Within transition-state theory on RPBE, an isolated Zr adatom at the A step of stepped Ni(111) (square microfacet) (remark: the same calculation in r2SCAN+rVV10 missed its lab check on barriers) is found to have a step-edge diffusion hop rate per path along the lower side of the step at 25 °C of 7.7e+08 s⁻¹, a step-edge diffusion hop rate per path along the lower side of the step at 100 °C of 3.9e+09 s⁻¹, a step-edge diffusion hop rate per path along the lower side of the step at 250 °C of 2.4e+10 s⁻¹ and a step-edge diffusion hop rate per path along the lower side of the step at 400 °C of 6.7e+10 s⁻¹.
a lone Zr adatom at a step of Au(100) whose edge runs along a close-packed row was studied in transition-state theory on r2SCAN+rVV10 (remark: this method missed its lab check on barriers; the search for paths was incomplete; a lower route may have been missed; the adatom is metastable, as it's lower once it enters or rearranges the surface; a saddle lies slightly off the traced path; the prefactor is assumed, and may be tenfold off), where its step-edge diffusion hop rate per path along the lower side of the step at 25 °C equals 7.8e+07 s⁻¹, its step-edge diffusion hop rate per path along the lower side of the step at 100 °C equals 9.4e+08 s⁻¹, its step-edge diffusion hop rate per path along the lower side of the step at 250 °C equals 1.8e+10 s⁻¹ and its step-edge diffusion hop rate per path along the lower side of the step at 400 °C equals 9.5e+10 s⁻¹.